First-principles data

Crystal  Symmetry  Case  Functional  Remark  top zone-centre optical mode [cm^-1]  measured
chalcopyrite MgSiP₂  -  at 1.5 GPa  DFT-PBEsol  without LO-TO splitting  492  -
Ag₂CdGeSeTe₃  Cm  +2% uniaxial strain along [100], other dimensions held  MACE-MPA-0 (machine-learned potential)  without LO-TO splitting  194  -
SrNiTeO₆  P312  -  DFT-PBEsol  without LO-TO splitting  676  -
InAl₃B₂P₆  P3m1  -  DFT-r2SCAN  without LO-TO splitting  713  -
Ca₄ZnO₅  I4  -  DFT-r2SCAN  without LO-TO splitting  453  -
Al₂Se₂S  Cm  on the lattice of Ga2Se2S  r2SCAN+D3(BJ)  without LO-TO splitting  454  -
InGa₃AsBi₃  Amm2  +1% biaxial strain in the (001) plane, other dimensions held  DFT-r2SCAN  without LO-TO splitting  207  -
RbCsCd2As2  P-3m1  on the lattice of RbCsZn2As2  SevenNet-l3i5 (machine-learned potential)  without LO-TO splitting  234  -
rhombohedral InSe  -  -3% uniaxial strain along [1-100]  rVV10  without LO-TO splitting  215  unstrained InSe (γ (3R), R3m): highest zone-centre phonon = 225 cm⁻¹ (single crystal, A1 nonpolar mode, Raman scattering)
AuAl  Pm-3m  on the lattice of PdAl  optB88-vdW  without LO-TO splitting  214  -
CuInSiTe₃Se  P1  -  DFT-PBEsol  without LO-TO splitting  362  -
ZnAl₃  C2/m  -  PET-MAD-S 1.6 (machine-learned potential)  without LO-TO splitting  333  -
MgPbP₂  I4̄2d  -  GAM  without LO-TO splitting  332  -
TiOsCoGa  F4̄3m  -  HSEsol  without LO-TO splitting  288  -
CsNaTe  P-6m2  -  DFT-PBEsol  without LO-TO splitting  186  -
InGa₂N₂As  Imm2  +1.5% biaxial strain in the (001) plane  MACE-MPA-0 (machine-learned potential)  doubtful: it relaxed to a cell whose proportions differ from the given one's by over 8%; without LO-TO splitting  438  -
Cs₂CaI₄  I4/mmm  -  DFT-r2SCAN  without LO-TO splitting  187  -
InHCl  I4/mmm  at 4 GPa  DFT-HSE06  doubtful: two programs disagree under PBEsol; without LO-TO splitting  4314  -
Nb2CrMn  Fm-3m  -  DFT-PBEsol  without LO-TO splitting  269  -
Pb₂GeSn  Pmm2  -  DFT-r2SCAN  without LO-TO splitting  192  -
WVTe₄  P6̄m2  -  rVV10  without LO-TO splitting  278  -
Ba₃Sc₂Cu₂O₅S₂  I4/mmm  -2.25% uniaxial strain along [001]  DFT-PBEsol  without LO-TO splitting  724  -
LaScGe2O7  C2  -  DFT-HSE06  without LO-TO splitting  865  -
BaHBrCl  Pm  at 1 GPa  DFT-HSE06  without LO-TO splitting  4387  -